formula	space group	functional	average interband contribution to Im(ε) in the 800–2500 nm range
YbCuBi	P63/mmc	DFT-r2SCAN	14